DFT results

Formula & Symmetry & Case & Method & Remark & Result & measured \\
\hline
AlInN2 & #115 & [100] axis strained uniaxially by +1% & PBEsol & doubtful & direction-averaged optical dielectric constant 6.425; polarization-averaged long-wavelength refractive index 2.535 & - \\
Bi2ZrO5 & #36 & - & r2SCAN & - & ε(0) 26.6 & - \\
Au3Al2 & #139 & - & r²SCAN+rVV10 & - & density of states N(E) averaged over approximately E_F ± 0.2 eV 0.251 states/eV per atom & - \\
SnS2 & #72 & - & rev-vdW-DF2 & - & theoretical VBM–CBM gap 1.75 eV & SnS2 (P-3m1): band gap = 2.1 eV (n-type) \\
CoPtCu2 & #12 & - & r2SCAN & - & theoretical VBM–CBM gap 0.00 eV & - \\
Bi4S3OCl4 & P3m1 & - & rVV10 & - & harmonic average of the effective mass of holes over crystal directions 0.706 m₀; modulus of rigidity (Hill average) 12.36 GPa; Young's modulus E in the Hill approximation 32.08 GPa; C11 67.96 GPa; C12 25.74 GPa & - \\
GaAlNP & #156 & - & r2SCAN & - & volume per atom 15.2 Å³/atom & - \\
Hf3CuZn2 & #123 & - & HSE06 & without LO-TO splitting & maximum zone-center phonon frequency (no LO-TO splitting) 172 cm⁻¹ & - \\
NiSnF6 & #148 & - & SCAN+rVV10 & - & largest atomic spin magnetic moment 1.795 μ_B & - \\
Ge2Sn2S3Se & R3m & +1.12% shear strain between [1-100] and [0001] & PBEsol & - & mean nearest-neighbour distance 2.675 angstrom; minimum first-shell distance around Sn 2.732 angstrom; first-shell Sn bond distance (max.) 3.095 angstrom & - \\
SrY2F8 & #12 & [001] axis strained uniaxially by -1% & r2SCAN & without LO-TO splitting & maximum zone-center phonon frequency (no LO-TO splitting) 458 cm⁻¹ & - \\
Tl2HgSiSe4 & #121 & [110], [001] shear strain component = +3.6% & DD-RSH-CAM & - & theoretical min. direct gap 1.679 eV & - \\
SnSi4 & #44 & - & PET-OMat-S (machine-learned potential) & - & orientation-averaged phonon thermal conductivity at 300 K 34.88 W/m·K; direction-averaged lattice contribution to the thermal conductivity at 300 K with every element isotopically pure 37.57 W/m·K & - \\
SiGe4C & #156 & [1-100] axis strained uniaxially by +1.5% & HSE06 & - & softest optical mode frequency at q = 0 (negative if unstable) 68.74 cm⁻¹ & - \\
YInCu2O4 & R-3m & 1 + 1 superlattice & PBEsol & - & electron effective mass 0.49 m₀ & - \\
MgVO3 & #63 & +1.6% isotropic strain within the (100) plane & PBEsol & - & largest atomic spin magnetic moment 0.760 μ_B; E(ε) − E(0) 5.697 meV/atom; avg. in-plane stress (+ = tension) 4.037 GPa & - \\
Ge2P3N & #4 & - & PBEsol & - & crystal density 4.350 g cm⁻³; mean nearest-neighbour distance 1.950 angstrom; lattice constant a 5.355 angstrom; unit cell dimension b 6.197 angstrom; c-axis lattice parameter 5.802 angstrom; lattice parameter β (conventional cell) 90.59 deg & - \\
CuAuAl2O4 & #187 & (1+1) SL & GAM & - & direction-averaged optical dielectric constant 5.949; polarization-averaged long-wavelength refractive index 2.439 & - \\
Mg2ScSn & #123 & at a pressure of 6 GPa & LDA & - & softest optical mode frequency at q = 0 (negative if unstable) 165.2 cm⁻¹ & - \\
Mg2Zr2Ag & #139 & - & r2SCAN & - & softest optical mode frequency at q = 0 (negative if unstable) 76.68 cm⁻¹ & - \\
Ti2Zn2C & #166 & - & PBEsol & - & density of states N(E) averaged over approximately E_F ± 0.2 eV 0.397 states/eV per atom; modulus of rigidity (Hill average) 45.28 GPa; Young's modulus E in the Hill approximation 120.3 GPa; C11 233.1 GPa; C12 75.34 GPa; C13 63.80 GPa & - \\
Li2CdI4 & P-42m & +2.4% biaxial strain in the (001) plane & B1WC & - & theoretical VBM–CBM gap 3.59 eV & - \\
PtPO2F6 & #65 & - & r²SCAN+rVV10 & - & total magnetic moment per atom 0.10 Bohr magnetons per atom & - \\
IrPdCuGa & #216 & - & HSE06 & - & bulk modulus B_0 207 GPa & - \\